DFT results

When the elementary step BH$_{3}$* → BH$_{2}$* + H* on Cl-covered Ru(0001) with 5.9 preadsorbed Cl atoms per nm² (cell cross-section 1.02 nm^2) is calculated with harmonic transition-state theory on optB88-vdW//rev-vdW-DF2 (remark: the same calculation in rev-vdW-DF2 missed its lab check on clean surfaces' barriers), the log10 of the forward rate constant in s⁻¹ at 200 °C is 11.9, the log10 of the forward rate constant in s⁻¹ at 300 °C is 12.2, the log10 of the forward rate constant in s⁻¹ at 400 °C is 12.5 and the log10 of the reverse rate coefficient in s⁻¹ per surface site at 300 °C, for unit coverages of the reacting species is 9.7.

When the reaction BCl3* → BCl2* + Cl* on Mo(321) precovered with 23.4 B per nm² (1.11 nm² cell) is calculated with harmonic transition-state theory on optB88-vdW//rev-vdW-DF2 (remark: the same calculation in rev-vdW-DF2 missed its lab check on clean surfaces' barriers; the surface itself rearranges; the layer rearranges into a lower form than its reference; an adsorbed state may be short-lived; the layer has a lower arrangement that the search missed; the saddle has no imaginary mode on a rigid slab; counts from the reactant's rearranged layer), the log10 of the forward rate constant in s⁻¹ at 200 °C is 12.4, the log10 of the forward rate constant in s⁻¹ at 300 °C is 12.5 and the log10 of the forward rate constant in s⁻¹ at 400 °C is 12.5.

We ran harmonic transition-state theory on rev-vdW-DF2 on surface decomposition of HN(CH$_{3}$)$_{2}$* to N(CH$_{3}$)$_{2}$* + H* on the Al termination of θ-CuAl$_{2}$(001) (remark: this method missed its lab check on barriers) and found that its log10 of the forward rate constant in s⁻¹ at 200 °C is 5.9, its log10 of the forward rate constant in s⁻¹ at 300 °C is 7.2, its log10 of the forward rate constant in s⁻¹ at 400 °C is 8.2, its log10 of the reverse rate coefficient in s⁻¹ per surface site at 300 °C, for unit coverages of the reacting species is 6.2 and its log10 of the reactive uptake coefficient per gas-surface collision at T = 300 °C is -0.2.

When the reaction MoO2(NH2)Br2* → MoO2(NH)Br2* + H* on Mo/N-terminated β-Mo2N(001) is calculated with harmonic transition-state theory on optB88-vdW//rev-vdW-DF2 (remark: the same calculation in rev-vdW-DF2 missed its lab check on barriers), the log10 of the forward rate constant in s⁻¹ at 200 °C is -2.2, the log10 of the forward rate constant in s⁻¹ at 300 °C is 0.6, the log10 of the forward rate constant in s⁻¹ at 400 °C is 2.5 and the log10 of the reverse rate coefficient in s⁻¹ per surface site at 300 °C, for unit coverages of the reacting species is 2.6.

We ran harmonic transition-state theory on r²SCAN+rVV10//rev-vdW-DF2 on the reaction CCCCC* → CCC* + C2* on Si-terminated TaSi2(10-12) (remark: the same calculation in rev-vdW-DF2 missed its lab check on barriers; the surface itself rearranges) and found that its log10 of the forward rate constant in s⁻¹ at 200 °C is 4.6, its log10 of the forward rate constant in s⁻¹ at 300 °C is 6.2, its log10 of the forward rate constant in s⁻¹ at 400 °C is 7.3 and its log10 of the reverse rate coefficient in s⁻¹ per surface site at 300 °C, for unit coverages of the reacting species is 2.5.

We ran harmonic transition-state theory on r²SCAN+rVV10//rev-vdW-DF2 on the reaction Ti(N(CH3)2)2Cl* + AlH(CH3)2Cl* → Ti(N(CH3)2)2(CH3)Cl* + AlH(CH3)Cl* on Al-terminated γ-TiAl(110) (remark: the same calculation in rev-vdW-DF2 missed its lab check on barriers; a bond is so stretched that an adsorbate may be little more than its pieces; a lower path, on which other bonds change too, may exist; the barrier may be far too high, as the path may not begin at the reactant's lowest pose; the slab's lower magnetic state isn't used) and found that its log10 k$_{fwd}$ (s⁻¹ per site, unit coverages) at 200 °C is -6.2, its log10 k$_{fwd}$ (s⁻¹ per site, unit coverages) at 300 °C is -3.0 and its log10 k$_{fwd}$ (s⁻¹ per site, unit coverages) at 400 °C is -0.7.

When the reaction chain-C6* → CCCCC* + C* on Si-terminated tetragonal MoSi2(112) (chain-C6: a chain of bare carbon atoms) is calculated with harmonic transition-state theory on r²SCAN+rVV10//rev-vdW-DF2 (remark: the same calculation in rev-vdW-DF2 missed its lab check on barriers; the surface itself rearranges; only an estimate, as no saddle converged), the log10 of the forward rate constant in s⁻¹ at 200 °C is -7.6, the log10 of the forward rate constant in s⁻¹ at 300 °C is -3.9, the log10 of the forward rate constant in s⁻¹ at 400 °C is -1.3 and the log10 of the reverse rate coefficient in s⁻¹ per surface site at 300 °C, for unit coverages of the reacting species is 3.4.

We ran harmonic transition-state theory on rev-vdW-DF2 on surface decomposition of Al(CH$_{3}$)$_{2}$Cl$_{2}$* to Al(CH$_{3}$)$_{2}$Cl* + Cl* on the Al termination of RuAl(100) (remark: this method missed its lab check on barriers) and found that its log10 of the forward rate constant in s⁻¹ at 200 °C is 12.8, its log10 of the forward rate constant in s⁻¹ at 300 °C is 12.9, its log10 of the forward rate constant in s⁻¹ at 400 °C is 12.9 and its log10 of the reverse rate coefficient in s⁻¹ per surface site at 300 °C, for unit coverages of the reacting species is 10.5.

When the reaction SiF* + H* → HF* + Si* on Si-terminated NbSi2(10-12) is calculated with harmonic transition-state theory on RPBE//rev-vdW-DF2, the log10 k$_{fwd}$ (s⁻¹ per site, unit coverages) at 200 °C is -11.0, the log10 k$_{fwd}$ (s⁻¹ per site, unit coverages) at 300 °C is -6.8, the log10 k$_{fwd}$ (s⁻¹ per site, unit coverages) at 400 °C is -3.8 and the log10 of the reverse rate coefficient in s⁻¹ per surface site at 300 °C, for unit coverages of the reacting species is 6.2.

We ran harmonic transition-state theory on rev-vdW-DF2 on SiH$_{2}$Cl$_{2}$* → SiH$_{2}$Cl* + Cl* on Si-terminated C54-TiSi$_{2}$(111) with 8.8 Br/nm² preadsorbed (cell cross-section 1.36 nm^2) (remark: this method missed its lab check on clean surfaces' barriers; the surface itself rearranges; the layer rearranges into a lower form than its reference; the layer has a lower arrangement that the search missed; counts from the reactant's rearranged layer; the top may be too high, as its layer is in a higher form than the reactant's; the search may have missed a lower arrangement of the layer; may include a further rebuilding of the surface; the layer is metastable; only an estimate, as no saddle converged) and found that its log10 of the forward rate constant in s⁻¹ at 200 °C is -18.6, its log10 of the forward rate constant in s⁻¹ at 300 °C is -13.4 and its log10 of the forward rate constant in s⁻¹ at 400 °C is -9.7.

We ran harmonic transition-state theory on RPBE//rev-vdW-DF2 on the reaction CH3CH2CH* → CH3CH2C* + H* on Si-terminated ZrSi2(021) (axes c < a < b) and found that its log10 of the forward rate constant in s⁻¹ at 200 °C is 4.9, its log10 of the forward rate constant in s⁻¹ at 300 °C is 6.3, its log10 of the forward rate constant in s⁻¹ at 400 °C is 7.3 and its log10 of the reverse rate coefficient in s⁻¹ per surface site at 300 °C, for unit coverages of the reacting species is 4.0.

When the bond scission of adsorbed CH$_{3}$C(CH)CH$_{3}$ that gives CH$_{3}$C(CH)CH$_{2}$* and H* on copper (111) is calculated with harmonic transition-state theory on r²SCAN+rVV10//rev-vdW-DF2 (remark: the same calculation in rev-vdW-DF2 missed its lab check on barriers), the log10 of the forward rate constant in s⁻¹ at 200 °C is 3.1, the log10 of the forward rate constant in s⁻¹ at 300 °C is 4.8, the log10 of the forward rate constant in s⁻¹ at 400 °C is 5.9 and the log10 of the reverse rate coefficient in s⁻¹ per surface site at 300 °C, for unit coverages of the reacting species is 5.7.